Computed values

TiRh2Be in Fm-3m, cubic, (110) facet by DFT-r2SCAN → E_vac − EF 4.51 eV